Crystal	Space group	System	Functional	Remark	Fermi contact hyperfine parameter a of ⁷⁷Se [MHz]	Uniaxial hyperfine parameter (A∥ − A_iso)/2 of selenium-77 [MHz]
diamond cubic silicon	Fd-3m, No. 227	Se–B defect pair (Se_{Si}–B_{Si}), charge 0, spin 1/2, about Cs symmetry, nucleus: Se with 1 B at 2.38 Å and 3 Si at 2.51 to 2.54 Å, part of the defect, 2.53 Å from the atom with the most spin	HSE06	probably depends on the cell's size; the isotropic part lacks core polarization; in a test radical the isotropic part was over 25% off the all-electron value	1587	2.45